Computed values

Formula, Space group, Method, Result
CaPd3P2, C2/m, DFT (r2SCAN), nearest neighbours (P–P) 2.15 Å; nearest neighbours (Pd–P) 2.35 Å; nearest neighbours (Ca–P) 2.98 Å
orthorhombic N1 Ru1 Y3, "Cmcm, no. 63", DFT (r2SCAN), nearest neighbours (Y–N) 2.40 Å; nearest neighbours (Y–Ru) 2.81 Å
Tl2PbPu3O12, P-1, r2SCAN+U, nearest neighbours (Pu–O) 1.79 Å; nearest neighbours (Tl–O) 2.66 Å; nearest neighbours (Pb–O) 2.75 Å
rhombohedral I6 K2 Na1 Sc1, "R3, no. 146", r2SCAN+rVV10, nearest neighbours (Sc–I) 2.89 Å; nearest neighbours (Na–I) 3.11 Å; nearest neighbours (K–I) 3.46 Å